{"formula": "Li2SiO3", "sg": "Cc", "xc": "r²SCAN", "theoretical density [g cm⁻³]": 2.55, "formation energy ΔEcp relative to the most competing phases [meV atom⁻¹]": 37, "cohesive energy (E_coh) [eV/atom]": 5.42, "experimental value": "Li2SiO3 (orthorhombic, Cmc21): density 2.478 g/cm³"}
{"formula": "CsK(OH)2·6H2O", "sg": "Amm2, No. 38", "xc": "r2SCAN+rVV10", "calculated band gap [eV]": 5.23}